DFT results

1. cyclo-C(CH₂CH₃)CH₂CH₂CH₂CHCH_ads at the Ru(101̄1) surface: r²SCAN+rVV10//rev-vdW-DF2 (remark: the same calculation in rev-vdW-DF2 missed its lab check) formation energy w.r.t. CH₄(g) + H₂(g) 5.18 eV
2. SiH on Mo(110) with 7.1 preadsorbed SiCl per nm², 1.12 nm² surface supercell: r²SCAN+rVV10//rev-vdW-DF2 (remark: the same calculation in rev-vdW-DF2 missed its lab check on clean surfaces) formation energy w.r.t. SiH₄(g) + H₂(g) -1.01 eV, change in adsorption energy relative to the clean surface (positive = weaker binding) 0.61 eV
3. N₂ as a molecular interstitial in an amorphous InGaZnO₄ model obtained by cooling at 270 K ps⁻¹, at the edge of a void, where it stays intact as N₂ at net charge 0, one N attached to In at 2.53 Å and the other with no metal neighbor, electron chemical potential at the CBM, N₂ gas reservoir: HSE06 (relaxed in HSE06) (remark: a learned potential made the glass; not checked against measurements; without dispersion; one site in one model) defect formation energy E^f[X^q] for q = 0 0.60 eV
4. Rh(CH3NC(CH3)NCH2) adsorbed on Rh(111): rev-vdW-DF2 (remark: this method missed its lab check) formation energy relative to Rh(s), CH₄(g), NH₃(g) and H₂(g) 4.63 eV